Simulation summary

| crystal | space group | case | theory | remark | result |
|---|---|---|---|---|---|
| CoGa4Al | I4/mcm | Pb incorporated on the Al sublattice, on 1 of 4 sublattice sites | rMS-RPBEl | doubtful: it includes the strain energy of another functional's geometry | substitution energy 1.5 eV |
| ZrTiNi2Ge2 | P-4m2 | - | PBE0 | - | volume 16 Å³ per atom |